With rev-vdW-DF2//r2SCAN+rVV10, we obtain for the ligand transfer F* + Zn(acac)2 → acac* + ZnF(acac), which hands acac to a top Si atom (originally bonded to 3 O and 1 F) on α-cristobalite SiO2(101) with an F coverage of 4.9 nm⁻² (surface unit cell of 1.63 nm²) (remark: not checked against measurements) an initial-state adsorption energy E_ads (negative values indicate binding) of -0.46 eV and an energy of the separated products relative to the separated reactants of 0.89 eV.